First-principles data

HSE06 run on Nb3Ru5Ni4 (Pmmm), (100) biaxial strain, ε = -1% finished: DOS near EF (about ±0.4 eV) = 0.507 states/eV per atom, E_strained − E_unstrained = 3.501 meV/atom, average in-plane normal stress (+ tensile, − compressive) = -4.285 GPa
PBEsol run on LaScPd2InGa (Cm) (remark: doubtful: the average over energy may be far from the value at the Fermi level itself, and can even change the other way) finished: DOS near EF (about ±0.4 eV) = 0.686 states/eV per atom